First-principles data

| formula | symmetry | system | theory | remark | result |
|---|---|---|---|---|---|
| rutile vanadium dioxide | - | - | r2SCAN | doubtful | density of states within about 0.2 eV of the Fermi energy 0.866 states/eV per atom |
| WC-type MoN | P-6m2 | +2.4% biaxial strain in the (0001) plane | PBEsol | - | density of states within about 0.2 eV of the Fermi energy 0.552 states/eV per atom; mean magnitude of the group velocity on the Fermi surface 6.098 10⁵ m/s; E_strained − E_unstrained 22.85 meV/atom; average in-plane normal stress (+ tensile, − compressive) 15.28 GPa |
| CoTaSi2 | Pmmm | - | optB86b-vdW | - | density of states within about 0.2 eV of the Fermi energy 0.730 states/eV per atom; mean magnitude of the group velocity on the Fermi surface 3.432 10⁵ m/s |
| TiPdGe | P4/nmm | - | PBEsol | - | density of states within about 0.2 eV of the Fermi energy 0.796 states/eV per atom |
| Si5C4Ge | R3m | at 12 GPa | GFN1-xTB (tight binding) | doubtful: it relaxed to a cell whose proportions differ from the given one's by over 8% | density of states within about 0.2 eV of the Fermi energy 0.094 states/eV per atom |
| Ti2VCN2 | P-3m1 | -0.8% axial strain in the [0001] direction | PBE | doubtful | density of states within about 0.2 eV of the Fermi energy 0.467 states/eV per atom; E_strained − E_unstrained 0.815 meV/atom; uniaxial stress (+ tensile, − compressive) -3.375 GPa |
| CaCu3Zn2 | Cmmm | - | PBEsol | - | density of states within about 0.2 eV of the Fermi energy 0.445 states/eV per atom |
| HfPdSe4 | P2/m | - | rev-vdW-DF2 | - | density of states within about 0.2 eV of the Fermi energy 0.275 states/eV per atom |
| 1T-platinum diselenide | - | - | rev-vdW-DF2 | - | density of states within about 0.2 eV of the Fermi energy 0.245 states/eV per atom; mean magnitude of the group velocity on the Fermi surface 4.366 10⁵ m/s |
| Fe5Co2MnPtNi | Pm | - | PW91 | - | density of states within about 0.2 eV of the Fermi energy 0.966 states/eV per atom; spin polarization around the Fermi energy -21.68 %; largest single-site spin moment (m_max) 2.745 μB |
| TiMoSe4 | P-6m2 | +1.5% uniaxial strain along [0001] | LDA | - | density of states within about 0.2 eV of the Fermi energy 0.242 states/eV per atom |
| MoTiTe4 | P4/mmm | under biaxial strain of +0.75% in the (001) plane | PBEsol | - | density of states within about 0.2 eV of the Fermi energy 1.112 states/eV per atom; spin polarization around the Fermi energy 4.69 %; largest single-site spin moment (m_max) 1.264 μB; E_strained − E_unstrained 0.504 meV/atom; average in-plane normal stress (+ tensile, − compressive) 0.569 GPa |